Compound & Space group & Theory & Plasma frequency of the conduction electrons [eV] \\
\hline
B4 K1 Pt6 & P$\bar{3}$m1, no. 164 & r2SCAN, from the optical spectrum & 4.03 \\